Simulation summary

Q: What does transition-state theory on r2SCAN+rVV10 give for the reaction Mo(CO)6 → Mo(CO)5* + CO on amorphous HfO$_2$ surface with 6.7 F atoms per nm² (1.19 nm² cell, gas at 10 Pa) (remark: this method missed its lab check on sticking probabilities; includes a rearrangement of the surface; one patch of a glass that a learned potential made; the slab has a lower form)?
A: The k$_B$ T² d ln k/dT for the reaction from the adsorbed state at 250 °C is 1.37 eV, the log10 of the prefactor of the reaction from the adsorbed state in s⁻¹ at 250 °C is 12.9 and the base-10 logarithm of the unimolecular rate constant from the adsorbed state in s⁻¹ at 250 °C is -0.3.